{"compound": "CaIn2SnO6", "space_group": "R3", "system": "-0.75% biaxial strain in the (10-10) plane", "method": "DFT (LDA)", "volume [Å³/atom]": 12.7}
{"compound": "Mo₂O₃", "space_group": "R-3c, rhombohedral", "system": "+1.5% uniaxial strain along [11-20], other dimensions held", "method": "DFT-PBEsol", "remark": "without LO-TO splitting", "highest-frequency Γ mode without LO–TO splitting [cm^-1]": 707}